Simulation summary

According to PBEsol, Ce6SiO12 (R-3) has a net magnetization of 0.2 μB/atom.
At the r²SCAN level, Ta2GeB3 (Cmcm) shows a net magnetization of 0.0 μB/atom.
According to r²SCAN, SrCa2SnTe4 (Pmm2) has a net magnetization of 0.0 μB/atom.
At the r²SCAN level, Ti6InGa2 (C2/m) shows a net magnetization of 0.3 μB/atom.
At the r²SCAN level, Ti2CSe2 (P-3m1) shows a net magnetization of 0.0 μB/atom.
According to LDA, Mg15BeO16 (F-43m) has a net magnetization of 0.0 μB/atom.
According to HSEsol, ordered Mg0.25Cd0.25Zn0.5Se (I-42m) has a net magnetization of 0.0 μB/atom.
At the r²SCAN level, Zr2Tl (P63/mmc) shows a net magnetization of 0.0 μB/atom.
According to HSEsol, Hg2Au11In11Se24 (P2) has a net magnetization of 0.0 μB/atom.
According to r2SCAN+rVV10, hexagonal dysprosium(III) oxide (remark: 4f moments left out) has a net magnetization of 0.0 μB/atom.
According to r²SCAN, NaLa2Th2B (P-3m1) (remark: the magnetic order is undecided) has a net magnetization of 0.1 μB/atom.
At the r²SCAN level, HfCo2Si2 (P4/nmm) shows a net magnetization of 0.0 μB/atom.
According to r²SCAN, osarsite (OsAsS) (P21/c) has a net magnetization of 0.0 μB/atom.
According to r2SCAN+rVV10, Sr2C3 (C2/m) has a net magnetization of 0.0 μB/atom.
At the r²SCAN level, Ni2FeTl (P4/nmm) (remark: the magnetic order is undecided) shows a net magnetization of 1.0 μB/atom.
According to r²SCAN, InAlCl4 (P212121) has a net magnetization of 0.0 μB/atom.
According to r2SCAN+rVV10, Rh2Se3 (Pbcn) has a net magnetization of 0.0 μB/atom.
According to r2SCAN+U, Ca2Cu6Pt7AuO24 (P-1) (remark: the magnetic order is undecided) has a net magnetization of 0.1 μB/atom.
According to PBEsol, V46PbBi (P4/mmm) has a net magnetization of 0.0 μB/atom.
At the r²SCAN level, Mo25As19 (Cm) shows a net magnetization of 0.0 μB/atom.
According to r2SCAN+rVV10, Ta14S29 (P1) has a net magnetization of 0.0 μB/atom.
At the r²SCAN level, Tl4AgNb3O14 (R-3m) shows a net magnetization of 0.0 μB/atom.
At the r2SCAN+rVV10 level, ordered FeAs0.5P1.5 (Pm) shows a net magnetization of 0.0 μB/atom.
At the r2SCAN+rVV10 level, CuGaHfS3 (Cmcm) shows a net magnetization of 0.0 μB/atom.